Computed values

We ran transition-state theory on rev-vdW-DF2//r2SCAN+rVV10 on the reaction [C6H6N]* + Hf(NMe2)4 → NMe2* + [C6H6N]Hf(NMe2)3 (Hf(NMe2)4 = tetrakis(dimethylamido)hafnium) at a full inhibitor layer of aniline (bound by aniline → C6H6N* + ½ H2; 4.5 per nm²) on bare TiN(100) (1.78 nm² cell, gas at 10 Pa) (remark: not checked against measurements; from a constrained structure, not a true saddle; its electronic state is in doubt; with estimated vibrations) and found that its log10 of the rate constant of the reaction from the adsorbed state in s⁻¹ (250 °C) is -34.9.
We ran transition-state theory on optB88-vdW//r2SCAN+rVV10 on the reaction Si(OH)(OtBu)3 → Si(OtBu)3* + OH* (Si(OH)(OtBu)3 = tris(tert-butoxy)(hydroxy)silane) on bare ruthenium(0001) (1.01 nm² cell, gas at 10 Pa) (remark: r2SCAN+rVV10 missed its lab check on sticking probabilities; a lower path may exist; crowded by its periodic images; with estimated vibrations) and found that its log10 of the rate constant of the reaction from the adsorbed state in s⁻¹ (250 °C) is 0.9.
When the reaction O-[C3H7Cl2Si]* + Hf(NMe2)4 → O-Hf(NMe2)3* + [C3H7Cl2Si]NMe2* (Hf(NMe2)4 = tetrakis(dimethylamido)hafnium) at a full inhibitor layer of trichloro(propyl)silane (bound by Si(nPr)Cl3 + H* → SiC3H7Cl2* + HCl; 2.5 per nm²) on amorphous HfO₂ with 6.7 OH/nm² (1.19 nm² cell, gas at 10 Pa) is calculated with transition-state theory on HSE06-D3(BJ)//r2SCAN+rVV10 (remark: not checked against measurements; one patch of a glass that a learned potential made; with estimated vibrations), the log10 of the rate constant of the reaction from the adsorbed state in s⁻¹ (250 °C) is -19.1.
We ran transition-state theory on rev-vdW-DF2//r2SCAN+rVV10 on the reaction [C2H3O2]* + Ru(EtCp)(dmpd) → dmpd* + [C2H3O2]Ru(EtCp)* (Ru(EtCp)(dmpd) = (2,4-dimethylpentadienyl)(ethylcyclopentadienyl)ruthenium) at a full inhibitor layer of acetic acid (bound by AcOH + OH* → C2H3O2* + H2O; 3.4 per nm²) on amorphous SiO₂ with 4.1 OH/nm² (1.45 nm² cell, gas at 10 Pa) (remark: not checked against measurements; a higher saddle may lie on the way; crowded by its periodic images; from a constrained structure, not a true saddle; one patch of a glass that a learned potential made; the slab has a lower form; with estimated vibrations) and found that its log10 of the rate constant of the reaction from the adsorbed state in s⁻¹ (250 °C) is -16.0.
We ran transition-state theory on rev-vdW-DF2//r2SCAN+rVV10 on the reaction MoO2Cl2 → MoO2Cl* + Cl* at a full inhibitor layer of butanethiol (bound by BuSH → C4H9S* + ½ H2; 5.4 per nm²) on bare platinum(111) (1.67 nm² cell, gas at 10 Pa) (remark: not checked against measurements; from a constrained structure, not a true saddle; the top may be a constrained point on the way into the layer; with estimated vibrations) and found that its log10 of the rate constant of the reaction from the adsorbed state in s⁻¹ (400 °C) is -0.5.
When the reaction Ru(tmm)(CO)3 → C7H5O3Ru* + H* (by C-H scission; Ru(tmm)(CO)3 = tricarbonyl(trimethylenemethane)ruthenium) at a full inhibitor layer of (dimethylamino)trimethylsilane (bound by SiMe3(NMe2) → SiC5H14N* + ½ H2; 2.0 per nm²), less one molecule per cell, on bare tungsten(110) (1.48 nm² cell, gas at 10 Pa) is calculated with transition-state theory on optB88-vdW//r2SCAN+rVV10 (remark: not checked against measurements; with estimated vibrations), the log10 of the rate constant of the reaction from the adsorbed state in s⁻¹ (250 °C) is 7.7.
We ran transition-state theory on HSE06-D3(BJ)//r2SCAN+rVV10 on the reaction Ru(tmm)(CO)3 → Ru(tmm)(CO)2* + CO (Ru(tmm)(CO)3 = tricarbonyl(trimethylenemethane)ruthenium) at a full inhibitor layer of methanesulfonic acid (bound by MeSO3H + NH2* → CH3SO3* + NH3; 3.4 per nm²) on amorphous Si₃N₄ with 4.3 NH₂ and 4.3 NH per 100 Å² of surface (1.16 nm² cell, gas at 10 Pa) (remark: not checked against measurements; from a constrained structure, not a true saddle; its edge-sharing tetrahedra may be unusually reactive; one patch of a glass that a learned potential made; the slab has a lower form; with estimated vibrations) and found that its log10 of the rate constant of the reaction from the adsorbed state in s⁻¹ (250 °C) is -24.0.
We ran transition-state theory on HSE06-D3(BJ)//r2SCAN+rVV10 on the reaction [C6H4N3]* + MoO2Cl2 → Cl* + [C6H4N3]MoO2Cl at a full inhibitor layer of benzotriazole (bound by benzotriazole + OH* → C6H4N3* + H2O; 3.6 per nm²) on amorphous Al2O3 with 7.2 OH per nm² (1.11 nm² cell, gas at 10 Pa) (remark: not checked against measurements; from a constrained structure, not a true saddle; one patch of a glass that a learned potential made; the slab has a lower form; the top may be a constrained point on the way into the layer; with estimated vibrations) and found that its log10 of the rate constant of the reaction from the adsorbed state in s⁻¹ (400 °C) is -4.2.
We ran transition-state theory on rev-vdW-DF2//r2SCAN+rVV10 on the reaction RuO4 → RuO4* (between the inhibitors) at a full inhibitor layer of butylphosphonic acid (bound by BuPO3H2 → PC4H10O3* + ½ H2; 5.4 per nm²), less one molecule per cell, on bare Cu(111) (1.48 nm² cell, gas at 10 Pa) (remark: not checked against measurements; from a constrained structure, not a true saddle; the adsorbed precursor is ionized, so this holds only at about one per cell; the inhibitors move aside, over an unknown barrier; the reference layer relaxed to a lower form; the top may be a constrained point on the way into the layer; with estimated vibrations) and found that its log10 of the rate constant of the reaction from the adsorbed state in s⁻¹ (250 °C) is 3.4.
We ran transition-state theory on rev-vdW-DF2//r2SCAN+rVV10 on the reaction [C5H7O2]* + Ru(EtCp)2 → EtCp* + [C5H7O2]Ru(EtCp)* (Ru(EtCp)2 = bis(ethylcyclopentadienyl)ruthenium) at a full inhibitor layer of acetylacetone (enol) (bound by Hacac + OH* → C5H7O2* + H2O; 3.0 per nm²) on hydroxylated monoclinic ZrO2(-111), with 4.5 bridging OH per nm² (1.33 nm² cell, gas at 10 Pa) (remark: not checked against measurements; from a constrained structure, not a true saddle; with estimated vibrations) and found that its log10 of the rate constant of the reaction from the adsorbed state in s⁻¹ (250 °C) is -46.2.
When the reaction O-H* + MoCl5 → O-MoCl4* + HCl at a full inhibitor layer of aniline (bound by aniline + OH* → C6H6N* + H2O; 3.9 per nm²), less one molecule per cell, on amorphous Ta2O5 with 4.7 OH per nm² (1.27 nm² cell, gas at 10 Pa) is calculated with transition-state theory on rev-vdW-DF2//r2SCAN+rVV10 (remark: not checked against measurements; one patch of a glass that a learned potential made; the adsorbed precursor is ionized, so this holds only at about one per cell; the slab has a lower form; with estimated vibrations), the log10 of the rate constant of the reaction from the adsorbed state in s⁻¹ (400 °C) is 6.2.
We ran transition-state theory on HSE06-D3(BJ)//r2SCAN+rVV10 on the reaction Si-H* + EtOH → Si-OEt* + H2 (EtOH = ethanol) on Si(100)-2×1:H, with a single H on every dimer atom (1.18 nm² cell, gas at 10 Pa) (remark: r2SCAN+rVV10 missed its lab check on sticking probabilities; with estimated vibrations) and found that its log10 of the rate constant of the reaction from the adsorbed state in s⁻¹ (250 °C) is -1.3.